Calculated properties

crystal & symmetry & theory & max. Γ phonon freq. (computed cell) [cm⁻¹] \\
\hline
ordered Lu2Sn0.5Ge0.5Te & I-4, No. 82 & DFT (PBEsol) & 203.2 \\
AsP3Se6 & Cm & PET-OMat-S+D3(BJ) (machine-learned potential) & 380.2 \\